Computed values

* α-quartz SiO2(10-10) with 7.6 vicinal silanols per nm², etch step (*O)2SiF2 + HCl(g) → (*O)SiClF2 + *OH (HCl breaking the Si-O back bond; once the site has reacted with 1 HF), 1.31 nm² cell: HSE06-D3(BJ)//r2SCAN+rVV10 with a ωB97M-V cluster correction (remark: not checked against measurements) adsorption energy before reaction (negative if bound) -0.36 eV, reaction energy (from the separated reactants to the product) 0.37 eV